Simulation summary

PET-OMat-S (machine-learned potential) predicts that In3PSb2 [Pmm2] has a Hill shear modulus of 21.61 GPa, a Hill-averaged Young's modulus of 55.38 GPa, a ν (Hill average) of 0.281, a HV (empirical estimate) of 3.263 GPa, a longitudinal wave speed cL in a polycrystal of 3.694 km/s and a transverse elastic wave velocity in the polycrystal of 2.037 km/s.

RPA@r²SCAN gives Sr2GeO4 (strontium orthogermanate) [I4/mmm] a formation energy from the elements of -2.7 eV atom⁻¹.